First-principles data

Q: What does r2SCAN give for ZnMoF6(11-20) [No. 148] (10.4 Å film)?
A: The largest on-site spin moment is 1.272 Bohr magnetons.

Task: estimate the BEEF-vdW result for Cs2InBiI6(10-10) [No. 148] (10.2 Å film).
Answer: CBM depth below vacuum 4.21 eV

Task: estimate the LDA result for Cs2MgCl4(100) [No. 139] (10.1 Å film).
Answer: CBM depth below vacuum 1.27 eV

Q: What does r²SCAN+SOC give for a neutral C vacancy (next to 3 C) in GeSiC3 [Cm] (50-atom cell, from the pure elements) (remark: doubtful: it includes the strain energy of another functional's geometry)?
A: The ΔEf is 1.98 eV.

Q: What does r2SCAN give for Ag_Mo (site 2 of 3) in Nb2W2Mo3C7 [No. 156] (11.1% Ag)?
A: The DOS near EF (about ±0.4 eV) is 0.358 states/eV per atom.

Task: estimate the LDA result for P_O (site 2 of 2) in Ca2MgO3 [No. 71] (1 in 15).
Answer: net spin magnetization integrated over the cell 1 Bohr magnetons and largest on-site spin moment 0.266 Bohr magnetons

Q: What does r2SCAN give for Sn_Sb in Sr2Ti2Sb2OF2 [No. 139] (1 in 8)?
A: The DOS near EF (about ±0.4 eV) is 0.334 states/eV per atom.

Q: What does LDA give for V_C× in Y8CN3 [No. 166] (48-atom cell)?
A: The DOS near EF (about ±0.4 eV) is 0.886 states/eV per atom.

Task: estimate the PBEsol result for a neutral Ga interstitial in Ba3Ru4Ga4 [I-42m] (33-atom cell).
Answer: computed HOMO-LUMO gap 0.000 eV

Q: What does r²SCAN+rVV10 give for V_Se× (site 1 of 3) in Mo4S2Se3Te3 [No. 1] (24-atom cell, from the pure elements)?
A: The ΔEf is 3.17 eV.

Q: What does r2SCAN give for O_i× in MgSc2GeO6 [No. 146] (40-atom cell, from the pure elements)?
A: The ΔEf is 1.90 eV.

Q: What does PBEsol give for Ba6Al2Sb4SO17 [No. 12]?
A: The DOS near EF (about ±0.4 eV) is 0.068 states/eV per atom.

Q: What does MACE-MPA-0 (machine-learned potential) give for Lu_Ag (site 2 of 2) in 4H-silver [No. 194] (1 in 36)?
A: The substitutional energy is -0.79 eV.

Task: estimate the PBEsol result for Sr2MgPt2Sn3 [No. 8].
Answer: formation energy from the elements -0.78 eV per atom

Task: estimate the SevenNet-l3i5 (machine-learned potential) result for Au5In [R32].
Answer: GH 9.22 GPa, polycrystalline Young's modulus (Hill) 26.94 GPa, elastic constant C11 159.7 GPa, elastic constant C12 132.6 GPa, elastic constant C13 107.5 GPa and elastic constant C33 109.7 GPa

Q: What does DD-r²SCANH give for Sb_Bi (3-fold site) in Bi2AsS2 [No. 12] (8.33% Sb)?
A: The computed widest band gap in the vicinity of the Fermi level is 0.816 eV and the computed HOMO-LUMO gap is 0.816 eV.